* 4H-gallium(III) nitride, initially P63mc: GFN1-xTB (tight binding) volume per atom 13 Å3/atom